Simulation summary

Crystal	Space group	System	Functional	Remark	Largest local magnetic moment (spin contribution) [Bohr magnetons]
MnPdSeS3	Cm, no. 8	-0.8% strain applied along the [010] axis	DFT-LDA	-	2.636
RuF2Br2	Cmmm, no. 65	-	MS-PBEl	not the ground state	1.549